{"compound": "triclinic KV(CO₃)₂", "space_group": "P1̄", "method": "r2SCAN+U", "net magnetic moment μ [μB/atom]": 0.00}
{"compound": "orthorhombic MnCo₄Zn₂", "space_group": "Cmmm", "method": "r2SCAN", "net magnetic moment μ [μB/atom]": 1.50}
{"compound": "hexagonal RaTcO₃", "space_group": "P6₃/mmc", "method": "r2SCAN", "net magnetic moment μ [μB/atom]": 0.00}
{"compound": "monoclinic Rb₃Sr₂NpSe₆", "space_group": "C2/m", "method": "r2SCAN+rVV10", "net magnetic moment μ [μB/atom]": 0.00}
{"compound": "monoclinic Hf₄FeNiP₂", "space_group": "Pm", "method": "r2SCAN", "net magnetic moment μ [μB/atom]": 0.00}
{"compound": "monoclinic Zr₂CoAs", "space_group": "P2₁/m", "method": "r2SCAN", "net magnetic moment μ [μB/atom]": 0.00}
{"compound": "Y6Ge2C", "space_group": "P21/c", "method": "r2SCAN", "net magnetic moment μ [μB/atom]": 0.39}
{"compound": "monoclinic CaMnBr₄", "space_group": "C2/m", "method": "r2SCAN+U+rVV10", "net magnetic moment μ [μB/atom]": 0.00}
{"compound": "tetragonal Ti₂PdSn", "space_group": "I4/mmm", "method": "r2SCAN", "net magnetic moment μ [μB/atom]": 0.54}
{"compound": "CuCoCrF6", "space_group": "P-31c", "method": "r2SCAN+U", "net magnetic moment μ [μB/atom]": 0.67}
{"compound": "monoclinic Sr₂FeO₄", "space_group": "P2₁/c", "method": "r2SCAN+U", "net magnetic moment μ [μB/atom]": 0.00}
{"compound": "orthorhombic V₁₂MnGa₃", "space_group": "Pmmm", "method": "r2SCAN", "net magnetic moment μ [μB/atom]": 0.21}